Simulation summary

* 4H-SiC, v_Si-v_Si, both on k sites of Si, spin moment 2 μB in charge state 0 and 3 μB in charge state -1: DFT-r2SCAN (remark: the same atoms are lower as another defect; the spin is unsure; may be a broken-symmetry spin state; this method missed its lab check) E(0/−1) - E_VBM 1.30 eV, E_CBM - E(0/−1) 1.31 eV
* β-ZrF4(100), reaction Zr* + 4 F* + Si(CH3)3(OCH3)(g) → Zr vacancy + ZrF3(OCH3)(g) + SiF(CH3)3(g) at a top Zr atom (originally bonded to 6 F), 1.54 nm² cell: rev-vdW-DF2//r2SCAN+rVV10 (remark: r2SCAN+rVV10 missed its lab check on which materials etch) overall reaction energy per atom removed 2.40 eV